{"compound": "bromellite (beryllium oxide)", "system": "K_i", "method": "r²SCAN", "remark": "may be far off, from a poor partition", "Q_Bader(K), q = +1 [e]": 0.72, "Q_Bader(K), q = 0 [e]": 0.71}
{"compound": "rhombohedral bismuth telluride", "system": "K_i", "method": "r2SCAN+rVV10", "Q_Bader(K), q = +1 [e]": 0.70}